DFT results

An O atom (bonded to 2 In and 2 Ga; 3.44 Å from the defect) at an O vacancy holding one H (charge -1; as H on metal; the missing O was bonded to 3 In and 1 Zn; nearest metals Zn at 1.7 Å, In at 2.0 Å, In at 2.3 Å, In at 2.3 Å and Zn at 3.0 Å) in amorphous InGaZnO4 was studied in HSE06 on r2SCAN geometries (remark: such values missed their lab check; a learned potential made the glass; it may ionize in a larger cell; metals trap two of the electrons, and in HSE06 such forms are almost never as stable as charge +1), where its quadrupole coupling C_Q of ¹⁷O equals 2.36 MHz.